Relaxed structures from a DFT study of Bi on P's site at the In core of the 30° Shockley partial in InP (F-43m)

They can include metastable forms and reference structures, such as a clean host or a free molecule. Learned potentials proposed many of the starting structures, and made any amorphous part.

The defect in the dipole's cell (BiIn288P287, charge -2), relaxed in r2SCAN:
576
Lattice="22.3452 -20.4671 0.9988 21.172 20.4671 -0.9253 0 0 16.707" pbc="T T T"
P 13.018 9.758 -0.386
In 27.549 7.231 -0.255
P 27.517 9.783 -0.253
In 15.439 10.619 -0.267
In 29.914 10.652 -0.335
P 17.898 6.385 -0.228
P 25.146 6.379 -0.197
In 20.314 7.228 -0.193
P 20.289 9.783 -0.203
In 22.703 10.635 -0.197
P 15.471 13.183 -0.237
P 22.709 13.189 -0.151
In 17.896 14.033 -0.159
In 25.118 14.049 -0.183
P 25.146 16.599 -0.088
P 17.993 16.589 -0.039
In 20.407 17.469 -0.03
P 13.526 -0.493 0.097
In 27.949 -2.979 0.245
In 13.547 -3.047 0.263
P 30.528 -7.23 0.394
P 32.976 -3.74 0.409
In 11.184 -6.568 0.463
In 32.947 -6.325 0.489
P 11.229 -4.061 0.479
P 8.743 -7.279 0.633
In 6.371 -2.989 0.786
In 35.421 -2.913 0.87
P 6.441 -0.443 1.034
In 4.1 0.449 1.048
P 42.936 -0.439 1.117
In 40.557 0.432 1.185
P 35.624 -0.38 1.283
P 4.416 2.996 1.278
In 6.884 3.788 1.382
In 35.925 3.896 1.532
P 6.931 6.361 1.455
P 35.967 6.444 1.565
In 9.365 7.192 1.629
P 9.998 -0.659 1.668
P 11.9 2.902 1.734
P 33.519 3.131 1.691
In 31.146 7.287 1.704
P 31.134 9.827 1.733
In 11.797 10.663 1.669
In 14.306 3.803 1.848
P 14.253 6.365 1.77
P 28.756 6.402 1.833
P 16.661 9.78 1.831
In 26.319 10.643 1.842
P 19.195 2.978 1.943
In 28.813 3.849 1.897
P 21.532 6.382 1.9
In 16.671 7.22 1.853
In 23.941 7.232 1.892
P 23.912 9.786 1.886
In 19.079 10.628 1.888
P 19.097 13.185 1.932
P 26.32 13.193 1.886
In 21.512 14.044 1.948
P 31.256 -0.449 1.972
P 26.42 2.976 1.957
In 21.601 3.828 1.96
In 23.98 17.475 2.022
P 17.004 -0.438 2.12
P 24.163 -0.439 2.105
In 12.274 0.377 2.125
In 19.379 0.428 2.1
In 26.558 0.422 2.069
P 21.572 16.598 2.051
P 19.528 -17.475 2.311
In 21.938 -16.614 2.27
P 22.006 -14.055 2.345
In 21.988 -6.393 2.335
P 21.911 -3.838 2.256
In 17.113 -2.99 2.265
In 24.317 -2.991 2.269
In 33.503 0.665 2.331
In 17.2 -13.19 2.402
In 24.426 -13.21 2.358
P 17.199 -10.637 2.425
P 24.445 -10.649 2.378
In 19.607 -9.792 2.376
In 26.87 -9.815 2.434
P 26.854 -7.252 2.388
P 19.579 -7.238 2.35
In 14.765 -6.42 2.419
P 14.736 -3.872 2.358
P 29.22 -3.836 2.351
In 31.643 -2.949 2.412
In 12.389 -9.856 2.543
In 29.275 -6.395 2.461
In 10.002 -3.118 2.499
P 31.729 -10.692 2.566
P 12.388 -7.326 2.554
P 34.166 -7.225 2.603
In 7.552 -6.412 2.739
In 36.599 -6.401 2.835
P 7.579 -3.871 2.823
P 36.661 -3.839 2.937
In 39.11 -3.007 3.036
P 2.916 -0.436 3.109
In 7.899 0.325 3.073
In 0.552 0.442 3.171
P 39.36 -0.457 3.254
In 36.971 0.375 3.365
P 8.165 2.887 3.446
P 37.095 2.96 3.581
P 10.593 6.301 3.731
In 34.773 7.277 3.673
In 10.616 3.704 3.782
In 32.375 3.991 3.808
P 32.343 6.518 3.799
In 13.004 7.205 3.835
P 13.012 9.783 3.773
In 29.927 10.664 3.835
In 27.55 7.257 3.92
P 27.523 9.804 3.924
In 15.435 10.636 3.906
P 15.459 13.201 3.936
P 15.558 2.967 3.961
P 30.028 2.977 3.962
In 17.966 3.823 4.019
In 25.208 3.831 4.035
P 17.903 6.38 3.95
P 25.15 6.387 3.98
In 20.317 7.225 3.987
P 20.298 9.781 3.974
In 22.71 10.636 3.98
P 22.722 13.19 4.022
In 17.886 14.042 4.02
In 25.131 14.056 3.988
In 30.11 0.396 4.093
P 22.809 2.975 4.06
P 17.948 16.6 4.128
P 25.187 16.605 4.071
In 20.371 17.469 4.144
P 20.568 -0.433 4.203
P 27.721 -0.448 4.189
In 15.761 0.418 4.175
In 22.958 0.423 4.183
In 20.697 -2.985 4.335
P 13.392 -0.455 4.256
P 23.13 -17.469 4.354
In 18.315 -16.626 4.408
In 25.562 -16.615 4.37
P 25.633 -14.055 4.449
In 20.797 -13.208 4.439
P 23.203 -7.243 4.433
In 18.369 -6.391 4.441
P 18.303 -3.839 4.368
P 25.549 -3.847 4.371
In 13.503 -3.007 4.421
In 27.967 -2.992 4.409
P 18.387 -14.063 4.479
In 28.073 -13.241 4.539
P 28.097 -10.667 4.531
P 20.811 -10.647 4.464
In 15.996 -9.793 4.525
In 23.227 -9.802 4.463
P 15.97 -7.245 4.512
In 25.622 -6.404 4.463
P 32.996 -3.736 4.53
P 13.597 -10.65 4.629
In 30.522 -9.806 4.636
P 30.532 -7.227 4.567
In 11.164 -6.442 4.62
P 11.144 -3.912 4.613
In 32.954 -6.321 4.662
P 8.751 -7.262 4.805
In 6.415 -2.953 4.941
In 35.459 -2.972 5.039
P 6.558 -0.418 5.14
In 33.583 0.656 5.13
In 4.194 0.426 5.164
P 42.871 -0.438 5.317
In 40.485 0.427 5.39
P 4.44 2.982 5.44
P 35.826 -0.471 5.496
In 6.92 3.734 5.54
P 6.945 6.326 5.619
In 35.948 3.897 5.685
P 35.976 6.445 5.746
P 9.805 -0.585 5.823
In 9.371 7.182 5.795
In 11.797 10.663 5.84
P 11.893 2.901 5.921
P 33.559 3.106 5.866
P 14.254 6.362 5.934
In 31.141 7.308 5.906
P 31.13 9.847 5.918
In 14.292 3.797 6.022
In 28.801 3.857 6.018
P 28.753 6.411 5.999
In 16.669 7.222 6.024
P 16.662 9.783 5.998
In 26.32 10.645 6.024
P 19.192 2.978 6.126
P 26.411 2.979 6.125
In 21.599 3.825 6.144
P 21.533 6.38 6.082
In 23.941 7.231 6.071
P 23.913 9.785 6.066
In 19.082 10.629 6.058
P 19.106 13.185 6.097
P 26.319 13.193 6.064
In 21.521 14.047 6.115
P 31.451 -0.375 6.167
P 21.592 16.602 6.2
In 24.004 17.48 6.171
P 16.96 -0.43 6.286
P 24.133 -0.443 6.291
In 12.068 0.343 6.315
In 19.347 0.426 6.274
In 26.519 0.424 6.256
In 21.924 -16.616 6.446
P 21.901 -3.841 6.436
In 17.083 -2.981 6.444
In 24.306 -2.994 6.433
P 19.51 -17.48 6.486
P 22.002 -14.056 6.522
In 24.422 -13.206 6.535
P 19.575 -7.237 6.535
In 21.984 -6.395 6.516
P 14.697 -3.84 6.527
P 29.246 -3.815 6.516
In 31.672 -2.905 6.524
In 17.205 -13.185 6.579
P 17.2 -10.633 6.609
P 24.448 -10.645 6.553
In 19.607 -9.791 6.556
In 26.875 -9.809 6.606
P 26.864 -7.244 6.561
In 14.749 -6.389 6.595
In 29.287 -6.38 6.632
P 31.732 -10.7 6.738
In 12.375 -9.804 6.716
P 12.359 -7.265 6.711
In 9.941 -2.945 6.697
P 34.162 -7.225 6.78
In 7.549 -6.4 6.908
In 36.597 -6.405 7.026
P 7.565 -3.869 6.999
P 36.645 -3.846 7.149
In 39.089 -2.995 7.222
P 2.964 -0.429 7.236
In 7.991 0.313 7.329
In 0.592 0.439 7.316
P 39.301 -0.441 7.481
In 36.912 0.453 7.614
P 8.151 2.898 7.653
P 37.096 3.009 7.767
In 34.76 7.292 7.844
In 10.595 3.719 7.948
P 10.593 6.31 7.908
P 13.026 9.763 7.931
In 32.365 3.907 7.96
P 32.354 6.461 7.966
In 13.009 7.192 8.001
In 29.918 10.678 8.014
P 15.546 2.974 8.14
P 29.984 3.039 8.115
P 17.898 6.384 8.126
In 27.552 7.239 8.101
P 27.523 9.793 8.103
In 15.442 10.628 8.079
P 15.475 13.192 8.111
In 30.139 0.501 8.166
P 22.812 2.97 8.242
In 17.954 3.826 8.196
In 25.216 3.827 8.216
P 25.148 6.382 8.161
In 20.312 7.228 8.164
P 20.292 9.785 8.152
In 22.705 10.639 8.157
P 22.716 13.194 8.199
In 17.902 14.038 8.187
In 25.126 14.059 8.161
P 25.168 16.609 8.249
P 27.763 -0.43 8.323
In 15.718 0.422 8.348
P 18.005 16.595 8.266
In 20.421 17.47 8.303
P 13.346 -0.433 8.423
P 20.532 -0.432 8.388
In 22.932 0.416 8.372
P 23.139 -17.47 8.517
In 25.573 -16.62 8.523
P 18.283 -3.83 8.547
P 25.531 -3.848 8.53
In 20.685 -2.985 8.515
In 27.933 -2.98 8.545
In 18.328 -16.617 8.59
P 25.637 -14.058 8.616
In 20.802 -13.207 8.618
P 20.816 -10.648 8.639
In 23.23 -9.803 8.638
P 23.209 -7.246 8.607
In 18.355 -6.384 8.62
In 25.627 -6.405 8.634
In 13.467 -2.978 8.603
P 18.393 -14.058 8.656
In 28.077 -13.246 8.689
P 28.097 -10.672 8.699
In 15.983 -9.782 8.701
P 15.949 -7.229 8.689
P 30.529 -7.237 8.738
P 32.976 -3.739 8.65
P 13.577 -10.624 8.803
In 30.524 -9.817 8.808
In 11.146 -6.401 8.795
In 32.945 -6.325 8.839
P 11.105 -3.874 8.778
P 8.743 -7.253 8.979
In 6.399 -2.966 9.109
In 35.416 -2.92 9.228
P 6.521 -0.419 9.303
In 4.164 0.439 9.331
P 42.949 -0.44 9.484
In 40.565 0.428 9.54
P 4.427 2.991 9.614
P 35.62 -0.39 9.653
In 6.894 3.785 9.698
P 6.933 6.359 9.794
In 35.923 3.897 9.872
P 35.97 6.445 9.912
In 9.368 7.183 9.97
In 11.813 10.624 9.997
P 9.794 -0.561 10.126
P 11.883 2.917 10.094
P 33.522 3.124 10.05
P 14.248 6.372 10.117
In 31.149 7.303 10.059
P 31.13 9.847 10.086
In 14.283 3.807 10.199
In 28.822 3.841 10.243
P 28.763 6.4 10.183
In 16.666 7.222 10.203
In 23.935 7.228 10.248
P 16.659 9.784 10.18
P 23.907 9.783 10.242
In 19.078 10.635 10.239
In 26.315 10.641 10.197
P 26.309 13.19 10.239
P 31.218 -0.364 10.287
P 19.178 2.974 10.303
P 26.426 2.975 10.307
In 21.588 3.819 10.319
P 21.525 6.376 10.258
P 19.103 13.194 10.281
In 21.521 14.053 10.296
In 26.568 0.42 10.412
P 21.59 16.609 10.394
In 24.008 17.481 10.361
In 31.489 -2.865 10.504
P 16.894 -0.424 10.485
P 24.171 -0.443 10.453
In 12.063 0.367 10.505
In 19.298 0.421 10.459
In 21.943 -16.621 10.617
P 21.918 -3.84 10.605
In 17.057 -2.975 10.624
In 24.328 -2.995 10.616
P 19.532 -17.479 10.658
P 22.009 -14.061 10.697
In 24.428 -13.216 10.707
P 24.443 -10.656 10.729
In 19.61 -9.793 10.728
P 26.852 -7.259 10.736
P 19.581 -7.238 10.701
In 21.991 -6.394 10.688
P 29.144 -3.851 10.661
P 14.661 -3.822 10.713
In 33.502 0.652 10.693
In 17.202 -13.188 10.753
P 17.202 -10.636 10.774
In 26.867 -9.822 10.775
In 14.73 -6.373 10.777
In 29.276 -6.412 10.803
P 31.732 -10.703 10.917
In 12.362 -9.765 10.897
P 34.188 -7.277 10.925
P 12.325 -7.211 10.909
In 9.917 -2.942 10.879
In 7.539 -6.413 11.082
In 36.607 -6.403 11.191
P 7.555 -3.881 11.168
P 36.733 -3.839 11.264
In 39.168 -3.012 11.357
In 7.884 0.398 11.41
P 3.014 -0.426 11.45
In 0.621 0.43 11.521
P 39.378 -0.459 11.609
In 37.001 0.406 11.704
P 8.111 2.946 11.818
P 37.108 2.981 11.921
In 34.77 7.288 12.01
In 10.572 3.717 12.111
P 10.585 6.308 12.092
P 13.011 9.773 12.13
In 32.382 3.991 12.164
P 32.345 6.519 12.15
In 13.002 7.197 12.188
In 29.927 10.67 12.19
P 15.526 2.964 12.32
P 30.032 2.982 12.319
P 17.889 6.373 12.305
P 25.152 6.382 12.333
In 20.306 7.222 12.34
In 27.554 7.249 12.272
P 20.29 9.78 12.328
P 27.524 9.801 12.277
In 15.433 10.629 12.259
In 22.703 10.637 12.333
P 15.468 13.196 12.288
In 25.13 14.058 12.342
P 22.812 2.97 12.412
In 17.944 3.814 12.377
In 25.213 3.825 12.388
P 22.718 13.195 12.377
In 17.894 14.048 12.372
P 25.184 16.614 12.437
P 20.562 -0.437 12.53
P 27.724 -0.446 12.54
In 22.956 0.417 12.525
In 30.109 0.403 12.468
P 17.968 16.606 12.481
In 20.393 17.469 12.493
In 15.644 0.412 12.566
P 23.138 -17.476 12.702
In 25.567 -16.63 12.705
P 25.556 -3.851 12.722
P 18.298 -3.838 12.7
In 20.697 -2.989 12.68
P 13.225 -0.431 12.691
In 18.33 -16.619 12.756
P 18.396 -14.059 12.828
P 25.629 -14.069 12.799
In 20.805 -13.208 12.79
P 20.817 -10.649 12.813
In 23.231 -9.804 12.814
P 15.963 -7.24 12.842
P 23.209 -7.246 12.783
In 18.365 -6.39 12.785
In 25.628 -6.409 12.814
Bi 33.031 -3.682 12.807
In 13.453 -2.975 12.809
In 27.971 -2.987 12.765
In 28.059 -13.243 12.869
P 28.074 -10.68 12.879
P 13.591 -10.635 12.949
In 15.995 -9.789 12.867
P 30.498 -7.279 12.921
In 30.499 -9.846 12.986
In 32.954 -6.518 13.02
In 11.114 -6.344 13.01
P 11.047 -3.776 13.033
P 8.734 -7.253 13.16
In 6.43 -3.001 13.293
In 35.721 -2.895 13.429
P 6.662 -0.444 13.499
In 4.257 0.429 13.541
In 33.583 0.627 13.495
P 42.909 -0.438 13.659
In 40.518 0.43 13.736
P 4.436 2.987 13.797
P 35.884 -0.395 13.857
In 6.88 3.821 13.882
In 35.952 3.893 14.03
P 6.928 6.383 13.975
P 35.977 6.442 14.081
P 33.566 3.091 14.216
In 9.367 7.19 14.154
In 11.808 10.627 14.217
P 11.833 2.878 14.286
P 14.231 6.346 14.3
In 31.141 7.304 14.257
P 31.129 9.843 14.269
In 14.264 3.776 14.382
In 28.808 3.846 14.383
P 21.529 6.377 14.431
P 28.755 6.402 14.354
In 16.654 7.208 14.38
In 23.939 7.226 14.42
P 16.652 9.772 14.355
P 23.906 9.781 14.417
In 19.073 10.625 14.413
In 26.314 10.633 14.375
P 26.303 13.183 14.423
P 19.192 2.974 14.474
P 26.416 2.973 14.48
In 21.6 3.822 14.493
P 19.101 13.184 14.455
In 21.517 14.048 14.473
In 23.997 17.481 14.539
P 16.976 -0.441 14.604
P 24.144 -0.448 14.634
P 31.434 -0.34 14.567
In 19.361 0.422 14.604
In 26.53 0.419 14.616
P 21.584 16.604 14.568
P 19.519 -17.476 14.838
In 21.935 -16.62 14.796
P 21.915 -3.842 14.779
In 17.093 -2.991 14.785
In 24.324 -2.998 14.791
P 22.006 -14.059 14.875
In 17.208 -13.188 14.925
In 24.425 -13.21 14.887
P 17.203 -10.636 14.948
P 24.446 -10.649 14.908
In 19.61 -9.793 14.903
P 19.58 -7.239 14.875
P 26.863 -7.246 14.917
In 14.756 -6.412 14.939
In 21.989 -6.396 14.864
P 14.709 -3.864 14.856
P 29.203 -3.818 14.901
In 12.092 0.377 14.883
In 12.378 -9.824 15.046
In 26.871 -9.811 14.961
P 12.362 -7.284 15.029
In 29.289 -6.385 14.992
P 31.729 -10.7 15.097
In 31.587 -2.852 15.061
P 34.179 -7.274 15.167
In 7.536 -6.439 15.273
In 9.933 -3.101 15.262
In 36.605 -6.419 15.375
P 7.53 -3.9 15.383
P 36.721 -3.859 15.553
In 39.145 -2.994 15.602
P 2.998 -0.426 15.601
In 0.612 0.436 15.668
In 7.663 0.424 15.707
P 39.326 -0.437 15.826
In 36.951 0.49 15.983
P 8.089 2.953 15.989
P 9.939 -0.638 16.122
P 37.107 3.038 16.127
In 34.767 7.267 16.186
In 10.566 3.716 16.32
In 32.365 3.903 16.304
P 10.577 6.304 16.272
P 32.354 6.454 16.315
In 13 7.186 16.375
P 15.558 2.967 16.49
P 29.985 3.036 16.493
In 17.966 3.83 16.545
In 30.144 0.496 16.585
P 22.816 2.969 16.59
In 25.218 3.825 16.567
P 20.557 -0.435 16.717
P 27.765 -0.431 16.696
In 15.857 0.429 16.708
In 22.949 0.415 16.713
P 23.138 -17.472 16.878
In 18.341 -16.605 16.944
In 25.567 -16.621 16.887
P 18.304 -3.842 16.881
P 25.54 -3.844 16.906
In 20.702 -2.987 16.858
P 25.634 -14.059 16.975
P 18.396 -14.047 17.009
In 20.805 -13.201 16.969
P 20.816 -10.643 16.992
In 15.99 -9.802 17.046
In 23.231 -9.799 16.993
P 15.966 -7.252 17.025
P 23.208 -7.242 16.961
In 18.367 -6.396 16.963
In 25.628 -6.402 16.991
In 28.068 -13.232 17.062
P 13.586 -10.653 17.13
P 28.093 -10.662 17.062
In 30.521 -9.809 17.164
